DFT results

Compound  System  Functional  Mean coordination bond length ⟨Cr–NH3⟩ [Å]  ⟨r(Cr–OH2)⟩ [Å]  Number of solute–outer water hydrogen bonds with the solute as donor  Number of HOH···solute hydrogen bonds from the outer waters
[Cr(NH3)3(H2O)3]3+ (solvent: water)  octahedral, quartet  B3LYP-D4/C-PCM with 12 explicit outer waters  2.073  2.013  9  2